Computed values

zinc-blende GaP (F-43m), Cu on Ga's site, charge 0, spin 1, about C3v symmetry, nucleus: P with 4 Ga at 2.36 to 2.37 Å, 5.98 Å from the atom with the most spin, mean of 3 alike; r²SCAN on HSE06 geometries (remark: sensitive to the k-mesh; the isotropic part lacks core polarization); isotropic ³¹P hyperfine coupling a 8.00 MHz; axial ³¹P hyperfine coupling b (A∥ = a + 2b) 4.12 MHz